Simulation summary

I2/IrSi(011), Si-terminated, axes b < a < c
functional: optB88-vdW//rev-vdW-DF2
remark: the same calculation in rev-vdW-DF2 missed its lab check on binding energies; some starts fell apart, so it may be short-lived
G_ads (harmonic), 10 Pa, 200 °C: 0.06 eV
G_ads (harmonic), 10 Pa, 300 °C: 0.29 eV
G_ads (harmonic), 10 Pa, 400 °C: 0.52 eV

ZnO, Au_Zn defect, defect charge -1, Au relaxes away from the ideal site
functional: DFT (r2SCAN)
smallest eigenvalue of the on-site force-constant matrix of Au: 4.6 eV/Å²
on-site force constant of Au along the intermediate principal axis: 7.6 eV/Å²
on-site IFC of Au (stiffest axis): 22.1 eV/Å²

acid-base equilibrium [GeF(OH)4]⁻ + H2O ⇌ H⁺ + [GeF(OH)5]²⁻ in water
functional: PBE0-D3(BJ)/SMD//B3LYP-D4 with no outer waters and a literature proton hydration energy
remark: the same calculation in ωB97M-V/SMD missed its lab check; the method's mean absolute error on like measurements is 4.1 log units
acid dissociation exponent at 25 °C: 21.6

low-density amorphous InGaZnO4 (5.53 g/cm³), O atom (bonded to 2 In and 1 Ga; 3.71 Å from the defect) at an O vacancy holding one H (charge -1; as H on metal; the missing O was bonded to 2 In and 1 Ga; nearest metals Ga at 2.0 Å, In at 2.6 Å, In at 2.9 Å, Ga at 2.9 Å and Zn at 3.3 Å)
functional: LAK on r²SCAN geometries
remark: such values missed their lab check; a learned potential made the glass; metals trap two of the electrons, and in HSE06 such forms are almost never as stable as charge +1
C_Q (e²qQ/h) of ¹⁷O: 3.49 MHz

a-Si3N4 surface at coverages of 4.3 nm⁻² for NH2 and 4.3 nm⁻² for NH, etch step (*N)2SiF2 + HF(g) → (*N)SiF3 + *NH (HF breaking the Si-N back bond, with a neighbouring group of the surface as the proton's relay; once the site has reacted with 1 HF; the site also has a dative bond to *NH), at the Si that starts bonded to F at 1.64, F at 1.68, N at 1.86, N at 1.96 and N at 1.97 Å, whose 1.86 Å bond breaks, 1.16 nm² cell
functional: HSE06-D3(BJ)//r²SCAN+rVV10
remark: not checked against measurements; its edge-sharing tetrahedra may be unusually reactive; one patch of a glass that a learned potential made; one site of one small amorphous model; other bonds change too; the surface is metastable, as it has a lower form
E_rxn (product minus isolated reactants): -3.93 eV

gas-phase electron-impact dissociative ionization e + Si2H3 → SiH2Si⁺ + H + 2e, parent molecule: disilenyl radical
functional: PBE0-D3(BJ)//ωB97X-D3(BJ)
remark: not checked against measurements
thermodynamic threshold (T = 0 K): 10.57 eV

gaseous BBr2(py), name: dibromo(pyridine)boron
functional: ωB97M-V//ωB97X-D3(BJ)
remark: not checked against measurements
IE_ad: 6.03 eV

the reaction cyclo[CCH(O)CH2CH2CHCH]* + O* → cyclo[CCH(O)CH2CHCHCH]* + OH* on Ru(10-11)
functional: harmonic transition-state theory on RPBE//rev-vdW-DF2
base-10 logarithm of the per-site forward rate constant in s⁻¹ at 200 °C and unit coverages: -0.6
base-10 logarithm of the per-site forward rate constant in s⁻¹ at 300 °C and unit coverages: 1.8
base-10 logarithm of the per-site forward rate constant in s⁻¹ at 400 °C and unit coverages: 3.5
300 °C reverse rate constant per site at unit coverages, log10(k/s⁻¹): 3.9

H2S adsorbed on amorphous SiO2 with 4.1 OH per nm², coverage 0.69 per nm², intact
functional: r²SCAN+rVV10
remark: one small patch, and a learned potential made the glass; the surface is metastable, as it has a lower form
shortest H···O hydrogen-bond distance (adsorbate S-H donor): 2.14 Å
largest-magnitude change in S-H bond length on adsorption (signed): 0.008 Å

bare Mo(110), reaction imidazole → N2C3H3* + H* (by N-H scission), 1.12 nm² cell
functional: rev-vdW-DF2//r²SCAN+rVV10
remark: not checked against measurements
E(adsorbed products) − E(separated reactants), with the surface annealed: -2.74 eV

H3PO4-promoted aqueous-phase hydrolysis of the Si-N linkage in the Si(NH2)3-NHCH3 cluster representing SiCN, 3 additional explicit water molecules, 1 M etchant, associative mechanism, second alternative to the lowest pathway found
functional: LC-ωPBE-D3(BJ)/SMD//B3LYP-D4
remark: this method missed its lab check; ωB97M-V's Si-N barriers are far below those from measured etch rates
Gibbs energy of activation at 25 °C taken as the largest increase from the reactants or any preceding minimum: 54.6 kJ/mol

bare AlN (10-10) substrate, Cl atom (bonded to Si, and to Al of the surface) of intact adsorbed SiMe3Cl, at a coverage of 1.08/nm²
functional: HSE06 ΔSCF on r²SCAN+rVV10 geometries
remark: its lab check passed, but had no case like this; at best metastable, as a reacted form is lower
Cl 2p3/2 XPS binding energy referred to the vacuum level of the surface before adsorption and calibrated to a single measured peak: 205.68 eV